{"compound": "DyPdCu₄", "space_group": "No. 216", "method": "r²SCAN", "theoretical density [g cm⁻³]": 10.15, "energy relative to competing phases [meV/atom]": -30, "DOS(EF) [per eV per atom]": 0.62}
{"compound": "Lu₂BiO₂", "space_group": "No. 139", "system": "(101)-oriented surface", "method": "r²SCAN", "γ_surf [J/m2]": 0.9}
{"compound": "Hf₂Zr₂C₃", "space_group": "No. 12", "method": "r²SCAN", "formation enthalpy [eV atom⁻¹]": -1.0}
{"compound": "PbZrO₄", "space_group": "No. 65", "method": "r²SCAN+rVV10", "theoretical density [g cm⁻³]": 7.49, "energy relative to competing phases [meV/atom]": 46, "E_coh per atom [eV atom⁻¹]": 5.75}
{"compound": "Ca₄Bi₃", "space_group": "No. 220", "method": "r²SCAN+rVV10", "formation enthalpy [eV atom⁻¹]": -1.0}
{"compound": "calcium gallium sulfide (CaGa₂S₄)", "space_group": "No. 14", "method": "HSE", "formation enthalpy [eV atom⁻¹]": -1.3}
{"compound": "Pd₇InSi₂", "space_group": "No. 139", "system": "compare: mixture", "method": "RPBE", "volume V from the Hammer–Hansen–Nørskov functional (RPBE) [Å3/atom]": 16.35, "RPBE enthalpy of formation ΔHf at 0 K [eV atom⁻¹]": -0.593}
{"compound": "Ni₂Mn₃O₈", "space_group": "No. 12", "method": "GGA-PBEsol", "theoretical density [g cm⁻³]": 5.55, "energy relative to competing phases [meV/atom]": 43}
{"compound": "YFeAl4", "space_group": "Pmma", "method": "r²SCAN", "average volume per atom [Å3/atom]": 17}
{"compound": "stannite Cu₂HgGeTe₄", "method": "HSEsol", "formation enthalpy [eV atom⁻¹]": -0.2}
{"compound": "MgHf₃Fe₈", "space_group": "No. 160", "method": "GGA-PBEsol", "formation enthalpy [eV atom⁻¹]": -0.3}
{"compound": "Si₂Se", "space_group": "No. 63", "method": "r²SCAN+D4", "average volume per atom [Å3/atom]": 23}